Nb2BN (Cmcm) | DFT (r2SCAN) | enthalpy of formation -1.06 eV per atom